DFT results

* Ca9(HTe)(OH)17 (Cm): r2SCAN+rVV10 energy cost of exfoliation per unit area (ΔE_exf) 13.8 meV Å⁻²
* Cr4Ge2O9Cl2 (P321): r2SCAN+U+rVV10 energy cost of exfoliation per unit area (ΔE_exf) 7.5 meV Å⁻²
* LiBi2Te4 (R-3m): r2SCAN+rVV10 energy cost of exfoliation per unit area (ΔE_exf) 23.3 meV Å⁻², exfoliation energy E_exf (dispersion term omitted) 7.7 meV Å⁻²
* Bi3Se4 (R-3m): r2SCAN+D4 energy cost of exfoliation per unit area (ΔE_exf) 15.9 meV Å⁻², exfoliation energy E_exf (dispersion term omitted) 4.7 meV Å⁻²
* NaNO3 (sodium nitrate) (R-3): r2SCAN+rVV10 energy cost of exfoliation per unit area (ΔE_exf) 14.1 meV Å⁻²
* Al5Ta24Se49 (Pm): r2SCAN+D4 energy cost of exfoliation per unit area (ΔE_exf) 6.9 meV Å⁻²
* WSeS (R3m): vdW-DF3-opt2 energy cost of exfoliation per unit area (ΔE_exf) 24.8 meV Å⁻²
* As7P (R3m): r2SCAN+D4 energy cost of exfoliation per unit area (ΔE_exf) 12.8 meV Å⁻², exfoliation energy E_exf (dispersion term omitted) -1.1 meV Å⁻²
* TaS3 (tantalum trisulfide) (C2/m): r2SCAN+rVV10 energy cost of exfoliation per unit area (ΔE_exf) 22.3 meV Å⁻², exfoliation energy E_exf (dispersion term omitted) 1.7 meV Å⁻²
* CuPtTe (P-3m1): r2SCAN+D4 energy cost of exfoliation per unit area (ΔE_exf) 41.6 meV Å⁻², exfoliation energy E_exf (dispersion term omitted) 21.6 meV Å⁻²
* Mn(H2PO3)(H2PO2) (Cc): r2SCAN+U+rVV10 energy cost of exfoliation per unit area (ΔE_exf) 14.6 meV Å⁻²
* HfSbTe4 (P2/m): r2SCAN+rVV10 energy cost of exfoliation per unit area (ΔE_exf) 19.1 meV Å⁻², exfoliation energy E_exf (dispersion term omitted) 4.5 meV Å⁻²